DFT results

scalar-relativistic LDA run on free pair of neutral vanadium and manganese atoms, lowest electronic state found, relative to the separate atoms (remark: not checked against measurements) finished: E_int at R = 1.1 Å = 20.15 eV, E_int at R = 1.2 Å = 7.230 eV, E_int at R = 1.3 Å = 0.170 eV, E_int at R = 1.4 Å = -3.301 eV, E_int at R = 1.5 Å = -4.687 eV, E_int at R = 1.6 Å = -4.925 eV